DFT results

| Compound | Space group | Case | Method | Result |
|---|---|---|---|---|
| SrZrTe6 | - | nanosheet, biaxial in-plane strain ε = +1.5% | AM05 | computed Eg 0.00 eV |
| Mn3Cu3Sn2 | P-6m2 | - | GGA-PBE | D(EF) 0.827 states/eV per atom; spin polarization P close to the Fermi level -54.31 %; max. atomic spin moment ms 2.656 Bohr magnetons |